First-principles data

With r2SCAN+rVV10, we obtain for the reaction O-H* + SiH3(nBu) → O-SiH2(nBu)* + H2 (SiH3(nBu) = butylsilane) on a-HfO2 (6.7 OH/nm²) (in-plane cell area 1.19 nm²) (remark: not checked against measurements; one patch of a glass that a learned potential made) a reaction energy (from the separated reactants to the adsorbed products) of -1.41 eV, a reaction energy (from the separated reactants to the separated products) of -1.33 eV, a reaction energy (from the separated reactants to the separated products, with the surface annealed) of -1.46 eV and a desorption energy of the gaseous product of 0.08 eV.